Computed values

Crystal; Symmetry; Case; Theory; Remark; Defect formation enthalpy ΔH_f [eV]
In2Ga2S3Se; R3m; neutral Se vacancy, 32-atom cell, from the pure elements; HSE06+D3(BJ); doubtful: it includes the strain energy of another functional's geometry; 3.57